Compound, Space group, Case, Theory, Remark, Formation energy with Fermi level at valence band top (charge -4) [eV], Formation energy with Fermi level at valence band top (charge -5) [eV]
wurtzite beryllia, "P63mc, No. 186", "P-on-Be substitution, at the chemical-potential limit giving the lowest formation energy, Δμ(P) = 0 eV, Δμ(Be) = -2.5 eV (elemental references)", r2SCAN with HSE06 band edges, an unsure finite-size correction; not checked against measurements, 37.29, 45.58